compound & case & functional & remark & result \\
\hline
clean Mo(110) & reaction Hf(NMe2)4 → C8H23HfN4* + H* (by C-H scission; Hf(NMe2)4 = tetrakis(dimethylamido)hafnium) at a full inhibitor layer of bis(dimethylamino)dimethylsilane (bound by SiMe2(NMe2)2 → SiC6H17N2* + ½ H2; 2.0 per nm²), less one molecule per cell,, cell footprint 1.54 nm², gas pressure set to 10 Pa & transition-state theory on optB88-vdW//r2SCAN+rVV10 & not checked against measurements; an unconfirmed saddle; assumes that the H is carried off; the inhibitors move aside, over an unknown barrier; with estimated vibrations & log10 of net reaction events per site per second at 150 °C, disregarding competing reactions 2.3; log10 of net reaction events per site per second at 250 °C, disregarding competing reactions 0.7; log10 of net reaction events per site per second at 350 °C, disregarding competing reactions -0.4 \\
clean Ru(0001) & reaction CF3C2H4SH → C3H4F3S* + H* (by C-H scission), cell footprint 1.01 nm², gas pressure set to 10 Pa & transition-state theory on optB88-vdW//r2SCAN+rVV10 & r2SCAN+rVV10 missed its lab check on sticking probabilities; assumes that the H is carried off; with estimated vibrations & log10 of net reaction events per site per second at 150 °C, disregarding competing reactions 4.2; log10 of net reaction events per site per second at 250 °C, disregarding competing reactions 4.3; log10 of net reaction events per site per second at 350 °C, disregarding competing reactions 4.2; log10 of net reaction events per site per second at 450 °C, disregarding competing reactions 4.1 \\
clean Co(0001) & reaction [C5H14NSi]* + Ru(EtCp)2 → EtCp* + [C5H14NSi]Ru(EtCp)* (Ru(EtCp)2 = bis(ethylcyclopentadienyl)ruthenium) at a full inhibitor layer of (dimethylamino)trimethylsilane (bound by SiMe3(NMe2) → SiC5H14N* + ½ H2; 2.0 per nm²), less one molecule per cell,, cell footprint 1.47 nm², gas pressure set to 10 Pa & transition-state theory on r2SCAN+rVV10 & not checked against measurements; from a constrained structure, not a true saddle; the final products' energy is unknown; with estimated vibrations & log10 of net reaction events per site per second at 150 °C, disregarding competing reactions -34.8; log10 of net reaction events per site per second at 250 °C, disregarding competing reactions -28.2; log10 of net reaction events per site per second at 350 °C, disregarding competing reactions -23.8 \\
amorphous Si$_3$N$_4$ surface with 4.3 NH$_2$ nm⁻² and 4.3 NH nm⁻² & reaction [C11H19O2]* + RuO4 → [C11H19O2]O2RuO2* at a full inhibitor layer of 2,2,6,6-tetramethyl-3,5-heptanedione (enol) (bound by Hthd + NH2* → C11H19O2* + NH3; 1.7 per nm²), less one molecule per cell,, cell footprint 1.16 nm², gas pressure set to 10 Pa & transition-state theory on r2SCAN+rVV10 & not checked against measurements; its edge-sharing tetrahedra may be unusually reactive; one patch of a glass that a learned potential made; the product can fall back, so it assumes a further step that takes 1 s; the reference layer relaxed to a lower form; the slab has a lower form; with estimated vibrations & log10 of net reaction events per site per second at 150 °C, disregarding competing reactions 3.2; log10 of net reaction events per site per second at 250 °C, disregarding competing reactions 1.6; log10 of net reaction events per site per second at 350 °C, disregarding competing reactions -0.6 \\
bare C54-TiSi2(001) & reaction C5H13O2Si* → C3H7* + C2H6O2Si* at a full inhibitor layer of trimethoxy(propyl)silane (bound by Si(nPr)(OMe)3 → SiC5H13O2* + CH3O*; 1.3 per nm²), 1.57 nm² cell & transition-state theory on rev-vdW-DF2//r2SCAN+rVV10 & r2SCAN+rVV10 missed its lab check on layers' densities and losses; other bonds change too; the product can fall back, so it assumes a further step that takes 1 s; the products may lie far above their lowest places; the slab has a lower form & log10 of net reaction events per site per second at 150 °C, disregarding competing reactions -11.6; log10 of net reaction events per site per second at 250 °C, disregarding competing reactions -9.4; log10 of net reaction events per site per second at 350 °C, disregarding competing reactions -7.9; log10 of net reaction events per site per second at 450 °C, disregarding competing reactions -6.8 \\
clean W(110) & reaction [C7H18NSi]* + Hf(NMe2)4 → NMe2* + [C7H18NSi]Hf(NMe2)3* (Hf(NMe2)4 = tetrakis(dimethylamido)hafnium) at a full inhibitor layer of (diethylamino)trimethylsilane (bound by SiMe3(NEt2) → SiC7H18N* + ½ H2; 2.0 per nm²), cell footprint 1.48 nm², gas pressure set to 10 Pa & transition-state theory on optB88-vdW//r2SCAN+rVV10 & not checked against measurements; an unconfirmed saddle; its electronic state is in doubt; the product can fall back, so it assumes a further step that takes 1 s; with estimated vibrations & log10 of net reaction events per site per second at 150 °C, disregarding competing reactions -22.4; log10 of net reaction events per site per second at 250 °C, disregarding competing reactions -19.4; log10 of net reaction events per site per second at 350 °C, disregarding competing reactions -18.5 \\
dried amorphous SiO2, with strained, exposed Si and 1.4 free OH per nm² & reaction Si2H6 → SiH2(SiH3)* + H* (opening one of the surface's Si-O bonds), 1.45 nm² cell, gas at 10 Pa & transition-state theory on rev-vdW-DF2//r2SCAN+rVV10 & this method missed its lab check on sticking probabilities; a lower, reacted state exists; one patch of a glass that a learned potential made; the product can fall back, so it assumes a further step that takes 1 s; the slab has a lower form & log10 of net reaction events per site per second at 150 °C, disregarding competing reactions -1.1; log10 of net reaction events per site per second at 250 °C, disregarding competing reactions -1.0; log10 of net reaction events per site per second at 350 °C, disregarding competing reactions -1.5; log10 of net reaction events per site per second at 450 °C, disregarding competing reactions -2.8 \\
amorphous Al$_2$O$_3$ with 7.2 OH per 100 Å² of surface & reaction O-H* + Hf(OiPr)4 → O-Hf(OiPr)3* + iPrOH (Hf(OiPr)4 = tetraisopropoxohafnium), cell footprint 2.22 nm², gas pressure set to 10 Pa & transition-state theory on r2SCAN+rVV10 & this method missed its lab check on sticking probabilities; a higher saddle may lie on the way; an upper limit; includes a surface proton's move; no saddle was found; one patch of a glass that a learned potential made; the slab has a lower form & log10 of net reaction events per site per second at 150 °C, disregarding competing reactions 4.1; log10 of net reaction events per site per second at 250 °C, disregarding competing reactions 4.1; log10 of net reaction events per site per second at 350 °C, disregarding competing reactions 4.0; log10 of net reaction events per site per second at 450 °C, disregarding competing reactions 4.0 \\